DFT results

## aluminum(III) oxide in No. 160, -1.5% biaxial strain in the (0001) plane
HSE06+BSE results
n_BSE(589 nm): 1.822
observed: unstrained Al2O3 (phase not stated): refractive index 1.76 (at 760 nm)

## Ti2PtNiGe2 in No. 160
SevenNet-l3i5 (machine-learned potential) results
softest optical mode frequency at q = 0 (negative if unstable): 88.78 cm^-1

## silver aluminium diselenide in No. 84
GGA-PBEsol results
remark: without LO-TO splitting
highest Γ-point phonon frequency: 427 cm^-1

## ordered ZnSe0.125Te0.875 in No. 115
GGA-PBEsol results
m_h* (harmonic average over directions): 0.184 mₑ
isotropic shear modulus μ (Hill approximation): 24.64 GPa
Hill Young's modulus E_H: 63.79 GPa
elastic stiffness coefficient c11: 90.48 GPa
elastic stiffness coefficient c12: 24.04 GPa